Calculations on La on Zr's site next to a vacancy of O in monoclinic ZrO2 (space group P21/c) (charge -2, spin 1/2, on the O site with 3 Zr at a mean 2.09 Å, about C1 symmetry, nucleus: Zr with 7 O at 2.06 to 2.26 Å, 3.55 Å from the atom with the most spin) with r²SCAN on HSE06 geometries (remark: hardly checked against measurements for such a metal; much of the isotropic part may be the PAW potential's error; the isotropic part is numerically unsure by about 3 MHz; the orbital term is left out, and may be large; the isotropic part lacks core polarization; in a test radical the isotropic part was over 25% off the all-electron value) yield an isotropic component of the ⁹¹Zr hyperfine tensor of -5.97 MHz.